{"formula": "grain boundary diffusion of Al along the Σ7 (321)[-111] symmetric tilt boundary in fcc Cu", "xc": "RPBE", "remark": "the same calculation in r2SCAN missed its lab check", "segregation energy from the energetically most favorable site in bulk copper (negative if exothermic) [eV]": -0.07}